Simulation summary

Q: What does hybrid DFT (HSE06) give for SnSi3 (Imm2) (uniaxial strain ∥ [001]: +1.6%)?
A: The calculated band gap is 0.60 eV.

Q: What does GW (G₀W₀@HSE06) give for K4Sr4AsPBi2 (I4mm)?
A: The calculated band gap is 1.40 eV.

Task: estimate the hybrid DFT (HSE06) result for Er3Sb2Te (P-3m1) (cell parameters taken from Y3Sb2Te) (remark: doubtful: the cell isn't fully relaxed).
Answer: calculated band gap 0.00 eV

Task: estimate the r²SCAN+SOC result for YRhIn2 (Cmcm).
Answer: calculated band gap 0.00 eV